Crystal; System; Method; Remark; Result
Si dangling bond (backed by three O) with added S near the interface of SiO2 on Si0.75Ge0.25(110) strained to Si; within non-crystalline SiO2, 4.3 Å from interface no. 2; HISS; "one site in one model; the site was built around H, so may be tight; a lower structure may be missing; not checked against measurements"; "binding energy (positive if bound) relative to a free S atom (charge 0 before and after) 3.55 eV; binding energy (positive if bound) relative to a free S atom (charge -1 before and after) 5.01 eV; binding energy (positive if bound) relative to a free S atom (Fermi level at the VBM of Si0.75Ge0.25) 2.77 eV; binding energy (positive if bound) relative to a free S atom (Fermi level at mid-gap of Si0.75Ge0.25) 3.34 eV; binding energy (positive if bound) relative to a free S atom (Fermi level at the CBM of Si0.75Ge0.25) 4.06 eV"
(V_O + S) near the interface of amorphous SiO2 with overlying orthorhombic Hf0.5Zr0.5O2(100); 0.7 Å deep in the o-phase Hf0.5Zr0.5O2, relative to interface 1; r2SCAN; "one site in one model; a lower state of another sort isn't counted; the defect moves or rebonds away from this site; includes a wider rearrangement of the stack; not checked against measurements"; binding energy (positive if bound) relative to a free S atom (Fermi level at the VBM of orthorhombic Hf0.5Zr0.5O2) 5.72 eV